Simulation summary

When Ba10CuB5N12 (P4/mmm) is calculated with HSE06 with spin-orbit coupling, the decrease in the HSE06 bandgap on including SOC is 0.02 eV.

We ran HSE06 with spin-orbit coupling on Sr2Cd2Bi3 (C2/m) and found that its decrease in the HSE06 bandgap on including SOC is 0.09 eV.

When Be8Zn2PoTe9 (Pm) is calculated with HSE06 with spin-orbit coupling, the decrease in the HSE06 bandgap on including SOC is 0.58 eV.

We ran HSE06 with spin-orbit coupling on Bi2Ca6S3 (C2/m) and found that its decrease in the HSE06 bandgap on including SOC is 0.07 eV.

We ran HSE06 with spin-orbit coupling on Bi2SnCd (I-42d) and found that its decrease in the HSE06 bandgap on including SOC is 0.00 eV.

When Ag3LiSe2 (Pn-3m) is calculated with HSE06 with spin-orbit coupling, the decrease in the HSE06 bandgap on including SOC is 0.13 eV.

When SnPb3Te4 (Pmm2) is calculated with HSE06 with spin-orbit coupling, the decrease in the HSE06 bandgap on including SOC is 0.68 eV.

We ran HSE06 with spin-orbit coupling on Ge9Te2 (P-4m2) and found that its decrease in the HSE06 bandgap on including SOC is 0.07 eV.